First-principles data

Task: estimate the rVV10 result for CuSiO3 in Pmma (+1% biaxial strain in the (001) plane) (remark: not the ground state; without LO-TO splitting).
Answer: highest phonon wavenumber at q = 0 (without LO–TO splitting) 1021 cm⁻¹

Task: estimate the HISS result for MgZnSe2 in R-3m.
Answer: frequency of the lowest Γ-point optical mode (negative values denote imaginary frequencies) 55.42 cm⁻¹

Task: estimate the r2SCAN+D4 result for Al5Ga3O12 in P1.
Answer: max. Γ phonon freq. (computed cell) 791.8 cm⁻¹ and mixing energy relative to Ga2O3 and Al2O3 in the Pbcn structure 1.608 meV/atom

Task: estimate the r²SCAN result for Ba2HfS2Se2 in I4/mmm (+2.4% (001) biaxial strain).
Answer: frequency of the lowest Γ-point optical mode (negative values denote imaginary frequencies) 50.88 cm⁻¹

As measured, unstrained ZnS (β, F-43m) has a band gap of 3.6 eV (0 K).
Q: What does r²SCAN give for 15R-zinc sulfide (+2.4% uniaxial deformation along [11-20])?
A: The theoretical minimum vertical band gap is 2.671 eV.

Q: What does r²SCAN give for RbLaSnBr6 in P312?
A: The frequency of the lowest Γ-point optical mode (negative values denote imaginary frequencies) is 11.06 cm⁻¹, the mean high-frequency relative permittivity is 3.187, the n∞ (orientational average) is 1.785 and the extraordinary minus ordinary refractive index is -0.163.

Q: What does GGA-PBEsol give for NiRhAl2 in P4/mmm?
A: The bulk modulus B is 190 GPa.

Q: What does HSE give for MgLaZnIn2 in I4mm?
A: The DOS near EF (about ±0.2 eV) is 0.213 states/eV per atom.

Task: estimate the TPSS result for LiScPtSn in F-43m.
Answer: electron band mass 1.49 m_e

Task: estimate the PET-OMat-S (machine-learned potential) result for HfTiVN3 in Imm2 (remark: without LO-TO splitting).
Answer: highest phonon wavenumber at q = 0 (without LO–TO splitting) 602 cm⁻¹

Task: estimate the r²SCAN result for Mg2CdHgS2Se2 in Pmm2 (-1.5% (010) biaxial strain).
Answer: static dielectric constant κ 9.8

Q: What does rigid-ion Morse (force field) give for Mg3ZnO4 in C2/m (+1.6% (010) biaxial strain)?
A: The E(ε) − E(0) is 5.060 meV/atom and the mean in-plane stress (negative in compression) is 5.286 GPa.

Task: estimate the r²SCAN result for Fe6GaGe in P4/mmm (remark: without LO-TO splitting).
Answer: highest phonon wavenumber at q = 0 (without LO–TO splitting) 305 cm⁻¹

Task: estimate the GW (G0W0@r2SCAN) result for ScSeF in C2/m.
Answer: theoretical minimum vertical band gap 3.266 eV

Task: estimate the r²SCAN result for MnP-type IrSi in Pnma (remark: without LO-TO splitting).
Answer: highest phonon wavenumber at q = 0 (without LO–TO splitting) 440 cm⁻¹

Q: What does LDA (VWN) give for VInF3 in Pm-3m (-3% (111) biaxial strain)?
A: The maximum local spin moment is 2.321 μ_B.

Q: What does DFT-LDA give for RuCu5 in R32?
A: The DOS near EF (about ±0.2 eV) is 0.829 states/eV per atom.

Task: estimate the PBEsol+SOC result for YCoIrGe2 in I-4m2.
Answer: DOS near EF (about ±0.2 eV) 0.465 states/eV per atom

In the lab, SnS (Pnma) shows a smallest direct gap of 1.3 eV (orthorhombic, bulk).
Q: What does GLLB-SC give for orthorhombic tin monosulfide in Pnma?
A: The theoretical minimum vertical band gap is 1.875 eV.

Task: estimate the r²SCAN result for CaAuZn2Sn in I4mm.
Answer: c-axis resistivity–mean free path product 11.21 10⁻¹⁶ Ω m²

Q: What does r²SCAN give for Y2RhPd in Fm-3m?
A: The total EPC strength λ is 0.220 and the average distance an electron travels between collisions at room temperature is 14.16 nm.

Task: estimate the PET-OMAD-S (machine-learned potential) result for WMo4 in C2/m.
Answer: heat of formation 0.00 eV atom⁻¹

Q: What does WC give for Sr3MgO in Pm-3m?
A: The DOS near EF (about ±0.2 eV) is 0.758 states/eV per atom.

Q: What does PET-OMAD-S (machine-learned potential) give for Sn7S5Se2 in R-3m?
A: The heat of formation is -0.46 eV atom⁻¹.